First-principles data

A neutral Li interstitial in RbIrPoO6 [P312] (27-atom cell, from the pure elements) was studied in r2SCAN meta-GGA, where its E_form equals -2.04 eV.